First-principles data

According to HSE06 ΔSCF on r²SCAN geometries, the C-B pair (C(N)–B(N)) in h-boron nitride in P6_3/mmc, no. 194 (at the measured lattice, charge +3, atom: B with 1 C at 1.54 Å, 2 N at 1.54 to 1.57 Å and 1 B at 1.93 Å, part of the defect) (remark: such values missed their lab check, which had only other elements) has a B 1s core-level shift relative to the perfect crystal of 4.30 eV.
At the r²SCAN molecular dynamics level, the recoil ejection of Ga from the surface of reconstructed, unterminated β-Ga2O3(010) slab (20.55 eV recoil of an Ga lying 0.29 Å below the topmost atom (4 Ga-O bonds to the surface) at 50° to the outward normal, random open azimuth, 1.37 nm² supercell, 0 K, one trajectory) shows a largest force drawing Ga back toward the surface of 3.51 eV/Å, an upward shift of the gallium atom where the force is largest of 0.64 Å, an emission angle with respect to the normal at the moment the gallium escapes the surface of 63 deg, a kinetic energy of Ga parallel to the surface at the moment of escape of 6.80 eV, a substrate kinetic energy as the gallium atom escapes from the surface of 1.19 eV and a maximum slab-atom displacement d_max as the Ga clears the surface of 2.63 Å.
According to harmonic transition-state theory on RPBE//rev-vdW-DF2, the reaction SiCl4* → SiCl3* + Cl* on Si-terminated tetragonal MoSi2(112) precovered with 4.0 N(CH3)2 per nm² (1.24 nm² cell) (remark: the barrier may be too low, as DFT didn't follow the whole path; may be too fast, as any rise to the separated fragments isn't counted) has a log10 of the reactive sticking probability at 300 °C, assuming no blocking by the layer of -15.5.
According to HSE06 hybrid DFT, the Si-Si pair (Si(Hf)–Si(Hf)) in polar orthorhombic hafnium(IV) oxide in Pca2_1, no. 29 (charge +1, spin 1/2, about C1 symmetry, nucleus: O with 1 Si at 1.65 Å and 2 Hf at 2.17 to 2.31 Å, 2.53 Å from the atom with the most spin) (remark: a lower, rearranged state exists; the electron may be partly the host's own) has an isotropic hyperfine parameter a for ¹⁷O of -17.4 MHz, an anisotropic part b of the ¹⁷O hyperfine interaction (A∥ = a_iso + 2b) of -11.2 MHz, a quadrupolar coupling constant χ of oxygen-17 of -4.47 MHz, a quadrupolar asymmetry parameter ηQ of 0.37, a spin-up minus spin-down electron count in the atom's Voronoi cell of 0.062 electrons and an atomic s spin population ρs (PAW sphere) of 0.003 electrons.
According to r2SCAN meta-GGA, cleavage fracture on a (111) plane decorated with Sc_Co substitutional defects in CoSi2 (cobalt disilicide) in Fm-3m, no. 225 (C1 fluorite type, Sc density 2.05 nm⁻² (1/4 planar primitive cells), cell kept neutral, split between atomic planes 1.53 Å apart, Si as the outermost layer on each side, Sc ending up on the relaxed post-cleavage surface) has a work function (of the face with Sc) of 4.46 eV.
At the HSE06 hybrid DFT level, Co on Hf's site in HfSiO4 in I41/amd (charge +1, spin 3, about C1 symmetry, nucleus: O with 1 Si at 1.67 Å and 1 Hf at 2.15 Å, 2.86 Å from the atom with the most spin) (remark: a lower, rearranged state exists; the ground state is unsure) shows a site-projected net spin of p character (PAW sphere) of 0.610 electrons.
At the ωB97X-D3(BJ) level, the transition state of the gas-phase abstraction Cu(iPr-amd) + NH2 → Cu(CH3CH(CH3)NC(CH3)NC(CH3)CH3) + NH3 (doublet path; iPr-amd: N,N'-diisopropylacetamidinate) shows an interatomic distance R(C-H) of the cleaving bond of 1.23 Å, a MBO of the breaking C–H bond of 0.61, a distance between the N and H atoms of the bond being made of 1.65 Å and a Mayer bond order of the incipient N···H bond of 0.28.
According to r²SCAN on r²SCAN+rVV10 geometries, the reaction Si-CH3 + HBr → Si-Br + CH4 of one molecule with one Si-CH3 bond in porous organosilica glass (SiCOH) with Me/Si = 2/3 (simulation cell: Si27C18O45H54) (site selected as typical, Si–C distance 1.84 Å, first shell of 3 O and 1 C for the attacked Si, 3 H and 1 Si for the leaving C, Si–C–neighbor angles 110°, 110°, 112°) (remark: the same calculation in r2SCAN+rVV10 missed its lab check on reaction energies; the glass is a bond-switching model) has an E_products − E_reactants (free molecule and empty glass as reactants, byproduct removed to the gas phase) of -0.95 eV.